Simulation summary

crystal, symmetry, case, theory, remark, result, measured
B20 NiSi, P213, +3% uniaxial strain along [110], AM05, -, N(E) within ~0.2 eV of EF 0.306 states/eV per atom; strain energy Es 3.772 meV per atom; axial stress under uniaxial loading (tensile positive) 3.134 GPa, -
HfCo2, Fd-3m, -, r2SCAN, -, N(E) within ~0.2 eV of EF 0.485 states/eV per atom; spin polarisation in the vicinity of the Fermi level -1.16 %; largest local magnetic moment (spin contribution) 1.342 μB, -
Pt2Cu, I4/mcm, -, LDA, -, N(E) within ~0.2 eV of EF 1.050 states/eV per atom, -
TaNiAl2, I4/mmm, -, PBE, -, N(E) within ~0.2 eV of EF 0.834 states/eV per atom; avg. Fermi velocity vF 2.648 10⁵ m/s, -
LaAuCdCu, F-43m, at 2 GPa, vdW-DF-cx, -, N(E) within ~0.2 eV of EF 0.861 states/eV per atom; avg. Fermi velocity vF 4.612 10⁵ m/s, -
cubic vanadium carbide, -, -, PBE, -, N(E) within ~0.2 eV of EF 0.571 states/eV per atom; avg. Fermi velocity vF 4.620 10⁵ m/s; G_Hill 210.6 GPa; VRH Young's modulus 514.1 GPa; C11 641.4 GPa; C12 139.2 GPa, "shear modulus = 157 GPa (298 K), Young's modulus = 430 GPa (cubic)"
CuInSn, I4mm, -, r2SCAN+rVV10, doubtful, N(E) within ~0.2 eV of EF 0.452 states/eV per atom; avg. Fermi velocity vF 10.28 10⁵ m/s, -
Ni4GeSi3, R3, -1% biaxial strain in the (11-20) plane, PBE, -, N(E) within ~0.2 eV of EF 0.333 states/eV per atom, -